{"formula": "Ti(NH₃)Cl₄* → Ti(NH₃)Cl₃* + Cl* on N/Ti-terminated TiN(100)", "xc": "harmonic transition-state theory on RPBE//rev-vdW-DF2", "log10 of the forward rate constant in s⁻¹ (200 °C)": 2.9, "log10 of the forward rate constant in s⁻¹ (300 °C)": 4.6, "log10 of the forward rate constant in s⁻¹ (400 °C)": 5.7}
{"formula": "gas-phase reaction Fe(triaz)3 → Fe(triaz)2 + triaz", "case": "triaz: 1,3-diisopropyltriazenido", "xc": "a collision-limit estimate on ωB97M(2)//PBE0-D3(BJ)", "remark": "not checked against measurements; the functionals disagree widely; far from the other functionals; a ground state's spin is unsure", "log10 of an upper bound on the high-pressure rate constant in s⁻¹ (200 °C)": -4.3, "log10 of an upper bound on the high-pressure rate constant in s⁻¹ (300 °C)": 0.8, "log10 of an upper bound on the high-pressure rate constant in s⁻¹ (400 °C)": 4.4}
{"formula": "AlHCl₂ on the Al-terminated (110) surface of Al₃Ti", "xc": "detailed balance with unit sticking on rev-vdW-DF2", "remark": "this method missed its lab check on binding energies", "log10 of the desorption rate constant in s⁻¹ (200 °C)": -3.0, "log10 of the desorption rate constant in s⁻¹ (300 °C)": 0.4, "log10 of the desorption rate constant in s⁻¹ (400 °C)": 2.8}
{"formula": "CH₃NH/Ni(111)", "xc": "rev-vdW-DF2", "net Bader charge on the adsorbate [e]": -0.29, "work function change on adsorption (one adsorbate per 0.85 nm²) [eV]": -0.71, "highest harmonic wavenumber of the adsorbate [cm-1]": 3295}